First-principles data

| compound | space group | case | method | result |
|---|---|---|---|---|
| Zr₄GaP₂Se₄ | P2/m | - | r2SCAN | cell volume per atom 22.6 Å³ per atom |
| PbIr₈ThSr₂Ge₆Si₂ | P4/mmm | - | r2SCAN | weighted surface energy γ̄ (Wulff shape) 0.69 J/m²; surface area fraction of the dominant form on the equilibrium crystal shape 64 %; flatness of the Wulff polyhedron 3.91; crystal elongation from the Wulff construction 1; sphericity of the equilibrium crystal shape 0.69; formation energy of a 5 nm nanoparticle -0.532 eV/atom |
| TiScO₃ (121) surface | Pnma | - | r2SCAN | ionization energy 3.45 eV |
| LaBaS₂ (101̄4) surface | R3̄m | - | r2SCAN | surface formation energy 0.52 J/m² |
| Nb | - | without spin polarization | r2SCAN | formation energy from the elements 0.00 eV/atom |
| ZnBe4Se5 | I-4 | - | r2SCAN | net magnetization 0.00 μB/atom |
| MnS₂C₂N₂ | C2/m | - | HSE06 | calculated smallest direct gap 3.91 eV |
| Sr₃CsGe₄ | Pmmn | - | r2SCAN | net magnetization 0.00 μB/atom |